Simulation summary

r²SCAN molecular dynamics predicts that the recoil ejection of SiH2 from the surface of H-modified Si(100) (10.2 H atoms/nm² added to the clean p(2×2) buckled-dimer surface) (6.548 eV of recoil energy imparted along the outward normal to the entire SiH$_2$ moiety, attached via 2 Si–Si bonds with its Si lying 1.27 Å beneath the topmost atom, 1.18 nm² simulation cell, 0 K, single run) has a sum of the sphere-projected local magnetic moments on the SiH$_2$ at 8.41 fs of 0.00 μ_B, a sum of the sphere-projected local magnetic moments on the SiH$_2$ at 18.07 fs of 0.00 μ_B, a sum of the sphere-projected local magnetic moments on the SiH$_2$ at 29.02 fs of 0.00 μ_B, a sum of the sphere-projected local magnetic moments on the SiH$_2$ at 45.3 fs of 0.32 μ_B, a sum of the sphere-projected local magnetic moments on the SiH$_2$ at 73.9 fs of 0.51 μ_B and a sum of the sphere-projected local magnetic moments on the SiH$_2$ at 124.5 fs of 0.64 μ_B.